DFT results

- single Cl-for-Ir substitution 2.3 Å under the mixed Al–Ir termination of IrAl(110), relaxed Cl position: off-site: RPBE on rescaled rev-vdW-DF2 geometries (remark: the same calculation in rev-vdW-DF2 missed its lab check on pure metals; metastable, as the impurity lies over 1 eV lower away from the site) substitution energy of Cl for Ir (Cl referenced to gas-phase HCl minus ½ H2, Ir to solid Ir) 4.74 eV, energy change on moving the impurity to this site from an equivalent site 4.4 Å below the surface -1.01 eV